With r²SCAN+rVV10, we obtain for Ag substituting for Ti in ramsdellite TiO2 (Pnma) (1 in 8) a net spin moment of the cell of 1 μB and a largest spin moment on one atom of 0.329 μB. Calculations on a neutral Zn vacancy (site 4 of 5) in CdZn5S6 (Cm) (24-atom cell) with DFT-PBEsol (remark: doubtful: the moment doesn't fit the electron count, so bands are partly filled on this k-mesh) yield a net spin moment of the cell of 0.873 μB and a largest spin moment on one atom of 0.139 μB. With TM, we obtain for fluorine on the oxygen site (site 6 of 6) in Sr2H3B5O11 (C2, No. 5) (1 in 22) (remark: doubtful) a net spin moment of the cell of 0.003 μB and a largest spin moment on one atom of 0.000 μB. Calculations on Sb substituting for Te (next to 3 Hg and 1 Zn) in Hg2Zn2S3Te (Pm) (1 in 4) with DFT-PBEsol (remark: doubtful) yield a net spin moment of the cell of 0.182 μB and a largest spin moment on one atom of 0.033 μB. With DD-RSH-CAM, we obtain for sulfur on the nitrogen site (site 1 of 2) in CoN2O2I (Pnma, No. 62) (1 in 16) a net spin moment of the cell of 1 μB. With r²SCAN+rVV10, we obtain for arsenic on the oxygen site (next to 1 Co) in Sr4TiCoO8 (Cmmm, No. 65) (1 in 16) (remark: doubtful: the run may have ended in a false, metastable or unconverged electronic or spin state) a net spin moment of the cell of 7 μB and a largest spin moment on one atom of 2.898 μB. With mBEEF, we obtain for Co substituting for Mo in scheelite-type SrMoO4 (I41/a) (25% Co) a net spin moment of the cell of 1 μB and a largest spin moment on one atom of 0.419 μB. Calculations on magnesium on the indium site (next to 1 P and 3 Sb) in In2Al3P3Sb2 (R3m, No. 160) (1 in 8) with DFT-PBEsol (remark: doubtful: the moment doesn't fit the electron count, so bands are partly filled on this k-mesh) yield a net spin moment of the cell of 0.555 μB and a largest spin moment on one atom of 0.062 μB. Calculations on Mg substituting for Al (site 1 of 4) in Al7P6As (Imm2) (1 in 14) with r²SCAN+D3(BJ)-ATM (remark: doubtful: the moment doesn't fit the electron count, so bands are partly filled on this k-mesh) yield a net spin moment of the cell of 0.630 μB and a largest spin moment on one atom of 0.096 μB. With rev-vdW-DF2+U, we obtain for Ni substituting for Li in LiSO3F (C2/m) (1 in 8) a net spin moment of the cell of 1 μB and a largest spin moment on one atom of 0.973 μB. With BLYP, we obtain for cobalt on the magnesium site in ilmenite-type magnesium metagermanate (R-3, No. 148) (1 in 8) a net spin moment of the cell of 3 μB and a largest spin moment on one atom of 2.528 μB. Calculations on vanadium on the cadmium site in hexagonal cadmium selenide (1 in 18) with DFT-r2SCAN (remark: doubtful: the moment doesn't fit the electron count, so bands are partly filled on this k-mesh) yield a net spin moment of the cell of 2.75 μB and a largest spin moment on one atom of 2.400 μB. With r²SCAN+rVV10, we obtain for iron on the silicon site in chalcopyrite zinc silicon arsenide (I-42d, No. 122) (1 in 8) a net spin moment of the cell of 4 μB and a largest spin moment on one atom of 3.356 μB. Calculations on a neutral molybdenum antisite on the tellurium site (next to 3 Mo) in WMo3S4Te4 (Pmm2, No. 25) (24-atom cell) with DFT (LDA) yield a net spin moment of the cell of 2.002 μB and a largest spin moment on one atom of 1.338 μB. With DFT-PBEsol, we obtain for gold on the molybdenum site (6-fold site) in β′-molybdenum trioxide (1 in 8) (remark: doubtful: the moment doesn't fit the electron count, so bands are partly filled on this k-mesh) a net spin moment of the cell of 0.778 μB and a largest spin moment on one atom of 0.205 μB. Calculations on vanadium on the molybdenum site (next to 4 S and 2 Te) in a sheet of Mo2S3Te (1 in 12) with HISS yield a net spin moment of the cell of 1 μB and a largest spin moment on one atom of 1.410 μB. With TM, we obtain for a neutral silver monovacancy in KAgF4 (potassium tetrafluoroargentate(III)) (I4/mcm, No. 140) (24-atom cell) a net spin moment of the cell of 3 μB and a largest spin moment on one atom of 0.541 μB. Calculations on chromium on the titanium site in rhombohedral barium titanate (R3m, No. 160) (1 in 9) with DFT-r2SCAN yield a net spin moment of the cell of 2 μB and a largest spin moment on one atom of 1.786 μB. Calculations on tin on the arsenic site in In3AsS3 (P1, No. 1) (1 in 4) with vdW-DF-cx (remark: doubtful) yield a net spin moment of the cell of 0.003 μB and a largest spin moment on one atom of 0.001 μB. With DFT-r2SCAN, we obtain for fluorine on the oxygen site (5-fold site) in perovskite ytterbium chromite (1 in 24) (remark: 4f levels left out; 4f moments left out) a net spin moment of the cell of 25 μB and a largest spin moment on one atom of 3.107 μB. With r²SCAN+rVV10, we obtain for a neutral manganese antisite on the chlorine site (site 2 of 2) in Na2PbMnCl6 (R3, No. 146) (30-atom cell) a net spin moment of the cell of 19 μB and a largest spin moment on one atom of 4.541 μB. Calculations on indium on the zinc site (site 5 of 7) in CdZn7Te8 (P3m1, No. 156) (1 in 21) with DSH (remark: doubtful) yield a net spin moment of the cell of 1 μB. Calculations on aluminum on the vanadium site in CaV2O5 (Pmmn, No. 59) (1 in 8) with DFT-r2SCAN yield a net spin moment of the cell of 0.000 μB and a largest spin moment on one atom of 0.765 μB. Calculations on mercury on the silver site in CaAg2S2 (P-3m1, No. 164) (1 in 18) with SCAN+rVV10 yield a net spin moment of the cell of 0.925 μB and a largest spin moment on one atom of 0.206 μB. With r²SCAN+D3(BJ), we obtain for arsenic on the oxygen site (6-fold site) in tetragonal strontium titanate (1 in 24) a net spin moment of the cell of 1 μB and a largest spin moment on one atom of 0.392 μB. With vdW-DF-cx, we obtain for Zn substituting for Cu in CuAsO4 (I-4) (1 in 4) (remark: doubtful: a missing or small moment may come from starting with too little spin, or none) a net spin moment of the cell of 0.000 μB and a largest spin moment on one atom of 0.000 μB. With vdW-DF2, we obtain for a neutral Ga vacancy (site 4 of 5) in In3Ga5N8 (Pm) (32-atom cell) (remark: doubtful: the moment doesn't fit the electron count, so bands are partly filled on this k-mesh) a net spin moment of the cell of 2.76 μB and a largest spin moment on one atom of 0.472 μB. Calculations on phosphorus on the oxygen site in Ba2SrSeO6 (Fm-3m, No. 225) (1 in 24) with DFT (LDA) yield a net spin moment of the cell of 1 μB and a largest spin moment on one atom of 0.320 μB. With MS0, we obtain for Na substituting for Ba (site 2 of 3) in Ba4Ta2O9 (P63/m) (1 in 8) (remark: doubtful) a net spin moment of the cell of 1 μB and a largest spin moment on one atom of 0.113 μB. Calculations on a neutral I vacancy (3-fold site) in EuI2 (Pbca) (24-atom cell) with DFT-PBEsol yield a net spin moment of the cell of 57 μB and a largest spin moment on one atom of 7.014 μB. With r²SCAN+rVV10, we obtain for germanium on the oxygen site (next to 4 Ca) in cubic pyrochlore calcium pyrotantalate (1 in 28) a net spin moment of the cell of 2 μB and a largest spin moment on one atom of 0.816 μB. Calculations on rhenium on the zinc site in LN-type zinc metastannate (1 in 8) with r²SCAN+rVV10 yield a net spin moment of the cell of 3 μB.